First-principles data

compound & symmetry & system & functional & calculated energy band gap [eV] \\
\hline
BiSbTe$_{3}$ & - & free-standing 2D crystal, +1.5% biaxial strain in its plane & HSE06@PBE & 1.08 \\
ZnZr2NiIn & Cmmm & at 10 GPa & DFT-LDA & 0.00 \\